Computed values

Sc2NbNi9 intermetallic in No. 123 by r2SCAN meta-GGA -> average Sc Bader charge 1.50 e, average Nb Bader charge 1.27 e, average Ni Bader charge -0.48 e